Computed values

We ran SevenNet-l3i5 (machine-learned potential) on cubic MnCoNiGe in F-43m (remark: without LO-TO splitting) and found that its highest zone-center phonon frequency is 206 cm⁻¹.